- LiScTi2O6 (Pmc2_1, orthorhombic), Mg_{Li} center, 1 in 4: HSE06 hybrid DFT (remark: doubtful: it includes the strain energy of another functional's geometry) ΔE_sub 0.73 eV
- Hf2Ti2CN3 (P4/mmm, tetragonal), O_{C} center, 1 in 4: MACE-MPA-0 (machine-learned potential) ΔE_sub -3.40 eV
- BaTi2HfO6 (Pmn2_1, orthorhombic), Y_{Ba} center, 1 in 4: r2SCAN meta-GGA ΔE_sub -0.52 eV
- Nb5Si4 (P6_3/mcm, hexagonal), Ge_{Si} center (8-fold site), 1 in 16: r2SCAN meta-GGA ΔE_sub 0.64 eV
- Ga2Al4N3As3 (P3m1), Se substituting for As (next to 1 Al and 3 Ga), 1 in 9: r2SCAN meta-GGA ΔE_sub 0.11 eV
- tetradymite-type Bi2Te2Se, Si_{Bi} center, 1 in 14: MACE-MPA-0+D3(BJ) (machine-learned potential) ΔE_sub 1.02 eV
- Cd5S2Se2Te (Cm, monoclinic), Sb_{Te} center, 1 in 4: DFT (PBEsol) (remark: doubtful: it relaxed to a cell whose proportions differ from the given one's by over 8%) ΔE_sub 1.51 eV
- NiGaSn (F-43m, cubic), In_{Ga} center, 1 in 8: r2SCAN meta-GGA ΔE_sub 0.29 eV
- PdAl2 (Fm-3m, cubic), Ru_{Al} center, 1 in 32: DFT (PBEsol) (remark: doubtful) ΔE_sub 2.29 eV
- 2H-tantalum(IV) sulfide (P6_3/mmc, hexagonal), Te_{S} center, 1 in 16: r²SCAN+D3(BJ) (remark: doubtful: the cells may differ in a second way, such as a distortion that only some of them made, so their differences needn't come from the stated change) ΔE_sub 1.32 eV
- MgCrGaS4 (Imma), As substituting for S (next to 1 Cr, 2 Ga and 1 Mg), 1 in 16: N12 (remark: doubtful: it includes the strain energy of another functional's geometry) ΔE_sub 2.22 eV
- Sr2Ir3Rh (R-3m, rhombohedral), Eu_{Sr} center, 1 in 8: HSE06 hybrid DFT ΔE_sub -0.59 eV
- Sn5Ge2Si5 (P3m1, trigonal), Al_{Si} center (site 5 of 5), 1 in 15: SCAN+rVV10 (remark: doubtful: it includes the strain energy of another functional's geometry) ΔE_sub -0.49 eV
- InGa2B2P5 (R3m, rhombohedral), Te_{P} center (site 5 of 5), 1 in 15: PET-OMAD-S (machine-learned potential) ΔE_sub 1.38 eV
- Ti2Ir2Co2GaAl (P-4m2, tetragonal), Mg_{Ti} center (site 1 of 2), 1 in 8: r2SCAN meta-GGA ΔE_sub 1.51 eV
- Co5Ni3 (Cmmm, orthorhombic), Rh_{Co} center (site 1 of 3), 1 in 20: r2SCAN meta-GGA ΔE_sub 0.04 eV